formula & system & theory & remark & result \\
\hline
bare GaN(000-1)-2×2 surface with Ga adatoms & reaction SiH2Cl2(g) → SiH2Cl* + Cl* (dissociative adsorption; SiH2Cl goes to the N rest atom and Cl to the Ga adatom) at an adatom and the nearest rest atom (bare Ga and bare N), 1.05 nm² cell & r2SCAN+rVV10 & - & ΔZPE_ads before reaction 0.02 eV; change in the product's energy relative to the separated reactants on including ZPE 0.05 eV \\
β-Si3N4(0001) with NH2 and NH coverages of 6.0 and 6.0 nm⁻² & etch step (*N)2GeF2 + HCl(g) → (*N)GeClF2 + *NH (HCl breaking the Ge-N back bond; once the site has reacted with 1 HF; Ge in place of the reacting Si atom; the site also has a dative bond to *NH2), 1.50 nm² cell & r2SCAN+rVV10 & a proton is already shared or passed in the adsorbed state & ZPE correction to E_ads (before reaction) 0.16 eV \\